DFT results

Cd3I2 (C2/m) by r2SCAN+D4 => B0 20 GPa
SrCaCr(PO4)2 (P-1) by Boltzmann equation in r2SCAN+U => wave-like tunneling fraction of the lattice thermal conductivity at 300 K from the Boltzmann transport equation with r2SCAN+U 18.00 %, average frequency-normalised phonon broadening at 300 K from r2SCAN+U Boltzmann transport calculations 2.30 %
SrNb8O14 (Pbam), temperature: 300 by Boltzmann equation in the hybrid HSE06 => average lattice thermal conductivity at 300 K from the Boltzmann transport equation (HSE06) 3.75 W/m·K, HSE06-BTE phonon thermal conductivity at 300 K, minimised over all directions 2.81 W/m·K, ratio of largest to smallest principal lattice thermal conductivity at 300 K from the phonon Boltzmann equation at the HSE06 level 1.83, mean relative phonon linewidth at 300 K (BTE, HSE06) 1.69 %, wave-like tunneling fraction of κL at 300 K from the Boltzmann transport equation with HSE06 14.65 %
PbTi2O5 (Pmmn) by DFT-HSE06 => computed minimum direct energy gap 4.24 eV, D_calc 5.60 g/cc, signed distance to the hull of all other phases (positive above) 22 meV/atom